Computed values

Formula, System, Functional, Remark, Change in the electron barrier on polarization switching (pointing away from the electrode minus toward it) [eV]
short-circuited Pt(111)/wurtzite Al0.67Sc0.33N(0001)/Pt(111) capacitor, "8 cation planes thick, ordered alloy with zigzag chains of the rarer cation, fcc Pt strained to fit the film, abrupt single-domain model, with 1 N removed and 1 O added for each outermost cation at its top interface, at the bottom electrode", LDA on r2SCAN+rVV10 geometries, "the same calculation in r2SCAN+rVV10 missed its lab check; a band edge is near the Fermi level in r2SCAN+rVV10, so carriers may spill into the film; includes any change in the interface's bonding", -0.57